In5Ga2As3P4 (space group R3m) by r2SCAN => minimum optical phonon frequency ω_min at the Γ point (imaginary modes negative) 29.69 1/cm, Tr(κ_L)/3 at 300 K 19.03 W m⁻¹ K⁻¹, κ_L (⊥ c, 300 K) 20.79 W m⁻¹ K⁻¹, directionally averaged lattice thermal conductivity at 300 K without isotope scattering 19.15 W m⁻¹ K⁻¹
Pb2CdS2Se (space group P-3m1) by PBEsol => minimum optical phonon frequency ω_min at the Γ point (imaginary modes negative) 50.54 1/cm
Y4Sb2S3 (space group P-3m1) by r²SCAN+D3(BJ) => minimum optical phonon frequency ω_min at the Γ point (imaginary modes negative) 37.18 1/cm
L10 TaIr by r2SCAN => minimum optical phonon frequency ω_min at the Γ point (imaginary modes negative) 124.4 1/cm
Zn2STe (space group R3m), +3.6% [0001]/[1-100] shear strain by HSE06 => minimum optical phonon frequency ω_min at the Γ point (imaginary modes negative) 36.69 1/cm
Lu2RuNi3 (space group R-3m), biaxial ε_∥ = -2.4%, (10-10) plane by HSE06 => minimum optical phonon frequency ω_min at the Γ point (imaginary modes negative) 93.42 1/cm
Mg3Ir2ZnSi2 (space group P3m1) by PET-OMat-S (machine-learned potential) => minimum optical phonon frequency ω_min at the Γ point (imaginary modes negative) 81.29 1/cm
Rb2K2SeS (space group Pmn21), -1% biaxial strain in the (010) plane by r2SCAN => minimum optical phonon frequency ω_min at the Γ point (imaginary modes negative) 49.19 1/cm, mean electronic dielectric constant ε_∞ 3.331, orientationally averaged refractive index in the long-wavelength limit 1.825
Ba2SrZn (space group P4mm) by PET-OMAD-S (machine-learned potential) => minimum optical phonon frequency ω_min at the Γ point (imaginary modes negative) 38.68 1/cm
WTa2Ru5 (space group Fmm2) by PBEsol => minimum optical phonon frequency ω_min at the Γ point (imaginary modes negative) 37.10 1/cm, electron-phonon coupling constant λ 0.950, electronic mean free path ℓ at 300 K 2.726 nm
Ge3Si3C2 (space group Pmm2), pressure: 6 GPa by GFN1-xTB (tight binding) => minimum optical phonon frequency ω_min at the Γ point (imaginary modes negative) 66.08 1/cm
Al3BN2P2 (space group P-4m2), +0.8% biaxial strain in the (001) plane by LDA => minimum optical phonon frequency ω_min at the Γ point (imaginary modes negative) 172.4 1/cm
GaNbO4 (space group F-43m) by SevenNet-0 (machine-learned potential) => minimum optical phonon frequency ω_min at the Γ point (imaginary modes negative) 44.66 1/cm
Ge2Sn3 (space group R3m) by PET-MAD-S 1.6 (machine-learned potential) => minimum optical phonon frequency ω_min at the Γ point (imaginary modes negative) 28.19 1/cm
K2InCl5 (space group C2) by CAM-B3LYP+SOC => minimum optical phonon frequency ω_min at the Γ point (imaginary modes negative) 50.70 1/cm
PdNiGe (space group P4/nmm), ε_[110] = +0.5%, uniaxial by r2SCAN => minimum optical phonon frequency ω_min at the Γ point (imaginary modes negative) 97.99 1/cm
SrFeF6 (space group R-3) by CHGNet 0.3.0 (machine-learned potential) => minimum optical phonon frequency ω_min at the Γ point (imaginary modes negative) 65.35 1/cm
L12 TiIr3 by PBEsol => minimum optical phonon frequency ω_min at the Γ point (imaginary modes negative) 133.3 1/cm
Ni6Ga4AlTl (space group I4/mmm) by PBEsol => minimum optical phonon frequency ω_min at the Γ point (imaginary modes negative) 50.41 1/cm
TiPt2Ni (space group P4/mmm) by optPBE-vdW => minimum optical phonon frequency ω_min at the Γ point (imaginary modes negative) 83.47 1/cm
GeSe (space group R-3m) by rVV10 => minimum optical phonon frequency ω_min at the Γ point (imaginary modes negative) 53.00 1/cm
half-Heusler ScRhTe, biaxially strained by +2.25% in the (001) plane, cell otherwise fixed by r2SCAN => minimum optical phonon frequency ω_min at the Γ point (imaginary modes negative) 149.0 1/cm
CaRhCoP2 (space group I-4m2), +3% shear strain between [110] and [001] by MACE-MPA-0 (machine-learned potential) => minimum optical phonon frequency ω_min at the Γ point (imaginary modes negative) 115.5 1/cm
Au3Al (space group P4/mmm) by PBEsol => minimum optical phonon frequency ω_min at the Γ point (imaginary modes negative) 41.70 1/cm
Ti4CuAl5 (space group P-6m2) by PBEsol => minimum optical phonon frequency ω_min at the Γ point (imaginary modes negative) 61.88 1/cm, phonon-limited in-plane resistivity ρ_ab at 300 K 33.41 μΩ-cm, phonon contribution to the c-axis resistivity at 300 K 244.3 μΩ-cm, electron-phonon coupling constant λ 0.999, electronic mean free path ℓ at 300 K 2.976 nm
BaAu2Zn2 (space group I4/mmm) by HSE12s => minimum optical phonon frequency ω_min at the Γ point (imaginary modes negative) 55.27 1/cm
PtN2 (space group Pa-3), -0.75% uniaxial strain along [001] by r2SCAN => minimum optical phonon frequency ω_min at the Γ point (imaginary modes negative) 180.7 1/cm, mean electronic dielectric constant ε_∞ 17.48, orientationally averaged refractive index in the long-wavelength limit 4.181
InGa3NP2As (space group Pmm2), biaxially strained by +3% in the (001) plane, cell otherwise fixed by r2SCAN => minimum optical phonon frequency ω_min at the Γ point (imaginary modes negative) 80.31 1/cm
NaBaAgSnS4 (space group I-4), at 2 GPa by r2SCAN => minimum optical phonon frequency ω_min at the Γ point (imaginary modes negative) 33.62 1/cm, mean electronic dielectric constant ε_∞ 5.219, orientationally averaged refractive index in the long-wavelength limit 2.284, optical anisotropy Δn (n_e − n_o) -0.108
CoCu2Pd2 (space group P3m1), at 16 GPa by PBEsol => minimum optical phonon frequency ω_min at the Γ point (imaginary modes negative) 104.0 1/cm
CsVOBrCl3 (space group P1), +2% biaxial strain in the (100) plane by PBEsol => minimum optical phonon frequency ω_min at the Γ point (imaginary modes negative) 35.76 1/cm
Sc2PSe (space group P4/mmm) by LDA => minimum optical phonon frequency ω_min at the Γ point (imaginary modes negative) 117.8 1/cm